{"compound": "Pd diffusion along the (11-22)[1-100] symmetric tilt grain boundary in hcp Ru", "method": "GGA-PBEsol", "remark": "the same calculation in r2SCAN missed its lab check", "E_m of the substitutional Pd–Ru vacancy pair along [1-100] [eV]": 2.23, "E_m of the substitutional Pd–Ru vacancy pair along [11-2-3] [eV]": 1.40}